{"compound": "antiferrodistortive SrTiO3", "system": "vanadium dopant on a Ti site, total spin moment of 0 μB in the +1 charge state and 1 μB in the 0 charge state", "method": "DD-r2SCAN", "remark": "depends on the cell's size; may include a distortion of the host itself; such values missed their lab check", "free-to-bound emission linewidth at 0 K (hole capture in charge state 0) [eV]": 0.52}
{"compound": "cubic Y2O3", "space_group": "#206", "system": "Zr dopant on an Y site, Y sublattice position coordinated by 6 O atoms, mean separation 2.28 Å, total spin magnetization 0 μB (charge state +1), 1 μB (charge state 0), metastable state of the +1 defect", "method": "r2SCAN", "remark": "the host also self-traps holes; such values missed their lab check", "free-to-bound emission linewidth at 0 K (hole capture in charge state 0) [eV]": 0.55}
{"compound": "β-Ga2O3", "space_group": "#12", "system": "Ga vacancy adjacent to H at an interstitial site, Ga sublattice position coordinated by 4 O atoms, mean separation 1.84 Å, total spin magnetization 2 μB (charge state 0), 1 μB (charge state -1), metastable state of the 0 defect", "method": "HSE06", "remark": "one charge is never the lowest (negative U); the spin is unsure; such values missed their lab check", "emission bandwidth at 0 K for electron capture by a center of charge 0 [eV]": 0.65}
{"compound": "monoclinic HfO2", "space_group": "P21/c", "system": "C on O's site next to Sn on Hf's site, on the O site with 3 Hf neighbours at a mean 2.08 Å, net spin 0 μB at charge +2 and 1 μB at charge +1, in a metastable form at charge +2", "method": "HSE06", "remark": "a lower electronic state was found; one charge is never the lowest (negative U); the host also self-traps holes; such values missed their lab check", "free-to-bound emission linewidth at 0 K (hole capture in charge state +1) [eV]": 0.52}
{"compound": "4H-SiC", "system": "As dopant on a Si site adjacent to a vanadium dopant on a Si site, hk configuration on Si sites, total magnetic moment 0 μ_B for q = +2 and 1 μ_B for q = +1", "method": "HISS", "remark": "the pair isn't bound at some charges; such values missed their lab check", "emission bandwidth at 0 K for electron capture by a center of charge +2 [eV]": 0.43}
{"compound": "ordered Hf0.5Zr0.5O2", "space_group": "#7", "system": "Sc dopant on a Hf site adjacent to the O vacancy, O position, neighbour shell 2 Hf + 1 Zr averaging 2.11 Å, spin moment 1 μB at q = -2, 0 μB at q = -3, metastable at q = -2", "method": "r2SCAN", "remark": "the pair isn't bound at some charges; the host also self-traps holes; such values missed their lab check", "free-to-bound emission linewidth at 0 K (hole capture in charge state -3) [eV]": 0.42}
{"compound": "periclase (MgO)", "system": "Rh dopant on a Mg site, total spin moment of 1 μB in the +2 charge state and 0 μB in the +1 charge state", "method": "HSE06", "remark": "such values missed their lab check", "emission bandwidth at 0 K for electron capture by a center of charge +2 [eV]": 0.69}
{"compound": "beta-Si3N4", "space_group": "#176", "system": "Ti dopant on a Si site adjacent to the N vacancy, N sublattice position coordinated by 3 Si atoms, mean separation 1.73 Å, total spin magnetization 0 μB (charge state -1), 1 μB (charge state -2), metastable state of the -2 defect", "method": "r2SCAN", "remark": "such values missed their lab check", "emission bandwidth at 0 K for electron capture by a center of charge -1 [eV]": 0.54, "free-to-bound emission linewidth at 0 K (hole capture in charge state -2) [eV]": 0.54}